Calculated properties

compound & space group & case & functional & remark & quadrupole coupling eQVzz/h of ⁵⁵Mn [MHz] & field-gradient asymmetry η \\
\hline
wurtzite GaN & P63mc, No. 186 & Be_Ga–Mn_Ga center, charge -1, spin 2, about Cs symmetry, nucleus: Mn with 4 N at 1.92 to 2.04 Å, part of the defect and with the most spin & DFT-HSE06 & not checked against measurements & 77.1 & 0.73 \\